Simulation summary

GGA-PBEsol gives orthorhombic ordered AlP0.25As0.5Sb0.25 (space group Amm2) an average electron effective mass of 0.21 m₀.